Calculated properties

crystal & case & functional & remark & ΔG° at 25 °C [kJ mol⁻¹] \\
\hline
aqueous conversion of [In(NH2OH)(OH)(H2O)4]²⁺ (octahedral, singlet, ligand bound by 1 O on N, protonated at amine N) to [In(NH2OH)(OH)(H2O)4]²⁺ (octahedral, singlet, ligand bound by 1 amine N, protonated at O on N) & ligand, in any protonation state: hydroxylamine & r2SCAN-D4/SMD//B3LYP-D4 with no outer waters & not checked against measurements & 14.1 \\